When H trapped at a vacancy of Si in NiSi [Pnma] (H next to 3 Ni) is calculated with PBEsol on rescaled r2SCAN geometries (remark: not checked against measurements), the binding energy of interstitial H to the vacancy (positive if they attract, without zero-point energy) is 1.19 eV and the binding energy of interstitial H to the vacancy (positive if they attract, with zero-point energy from r2SCAN) is 1.19 eV. When H at a vacancy trap on the Si sublattice of trinickel silicide (Ni₃Si) [Pm3̄m] (H adjacent to 3 Ni) is calculated with r2SCAN+rVV10 on rescaled r2SCAN geometries (remark: not checked against measurements), the binding energy of interstitial H to the vacancy (positive if they attract, without zero-point energy) is 0.37 eV and the binding energy of interstitial H to the vacancy (positive if they attract, with zero-point energy from r2SCAN) is 0.37 eV. When H at a vacancy trap on the Zr sublattice of zirconium disilicide (ZrSi₂) [Cmcm] (H with 1 Si and 1 Zr neighbors) is calculated with RPBE on rescaled r2SCAN geometries (remark: not checked against measurements), the binding energy of interstitial H to the vacancy (positive if they attract, without zero-point energy) is 0.47 eV. We ran r2SCAN on H trapped at a vacancy of Ir in IrSi [Pnma] (H next to 1 Ir and 1 Si) (remark: not checked against measurements) and found that its binding energy of interstitial H to the vacancy (positive if they attract, without zero-point energy) is 0.72 eV and its binding energy of interstitial H to the vacancy (positive if they attract, with zero-point energy) is 0.67 eV. When H at a vacancy trap on the Zr sublattice of zirconium monocarbide (ZrC) [Fm3̄m] (H adjacent to 5 Zr, with C of the host shifted off the regular lattice sites) is calculated with RPBE on rescaled r2SCAN geometries (remark: not checked against measurements; the lone vacancy reconstructs, with host C displaced off the lattice sites), the binding energy of interstitial H to the vacancy (positive if they attract, without zero-point energy) is 1.63 eV and the binding energy of interstitial H to the vacancy (positive if they attract, with zero-point energy from r2SCAN) is 1.78 eV. We ran PBEsol on rescaled r2SCAN geometries on H at a vacancy trap on the Zr sublattice of zirconium diboride (ZrB₂) [P6/mmm] (H adjacent to 1 B) (remark: not checked against measurements) and found that its binding energy of interstitial H to the vacancy (positive if they attract, without zero-point energy) is 1.21 eV and its binding energy of interstitial H to the vacancy (positive if they attract, with zero-point energy from r2SCAN) is 1.25 eV. When one hydrogen atom captured by a single vacancy in molybdenum (Mo) [Im3̄m] (H adjacent to 5 Mo) is calculated with RPBE on rescaled r2SCAN geometries, the binding energy of interstitial H to the vacancy (positive if they attract, without zero-point energy) is 0.96 eV and the binding energy of interstitial H to the vacancy (positive if they attract, with zero-point energy from r2SCAN) is 1.09 eV. When one hydrogen atom captured by a single vacancy in zirconium (Zr) [P6₃/mmc] (H adjacent to 3 Zr) is calculated with r2SCAN, the binding energy of interstitial H to the vacancy (positive if they attract, without zero-point energy) is 0.28 eV and the binding energy of interstitial H to the vacancy (positive if they attract, with zero-point energy) is 0.31 eV. We ran r2SCAN on H at a vacancy trap on the Ti sublattice of CNTi₂ [I4₁/amd] (H adjacent to 1 C) (remark: not checked against measurements) and found that its binding energy of interstitial H to the vacancy (positive if they attract, without zero-point energy) is 1.92 eV and its binding energy of interstitial H to the vacancy (positive if they attract, with zero-point energy) is 1.99 eV. When H trapped at a vacancy of V in VSi2 [P6222] (H next to 1 V and 2 Si) is calculated with PBEsol on rescaled r2SCAN geometries (remark: not checked against measurements), the binding energy of interstitial H to the vacancy (positive if they attract, without zero-point energy) is 0.44 eV and the binding energy of interstitial H to the vacancy (positive if they attract, with zero-point energy from r2SCAN) is 0.48 eV. We ran r2SCAN+rVV10 on rescaled r2SCAN geometries on H at a vacancy trap on the N sublattice of TiAlN₂ (titanium aluminum nitride) [I4₁/amd] (H with 3 Ti and 3 Al neighbors) (remark: not checked against measurements) and found that its binding energy of interstitial H to the vacancy (positive if they attract, without zero-point energy) is 2.54 eV and its binding energy of interstitial H to the vacancy (positive if they attract, with zero-point energy from r2SCAN) is 2.66 eV. We ran RPBE on rescaled r2SCAN geometries on one hydrogen atom captured by a single vacancy in gold (Au) [Fm3̄m] (H adjacent to 3 Au) and found that its binding energy of interstitial H to the vacancy (positive if they attract, without zero-point energy) is 0.31 eV and its binding energy of interstitial H to the vacancy (positive if they attract, with zero-point energy from r2SCAN) is 0.29 eV.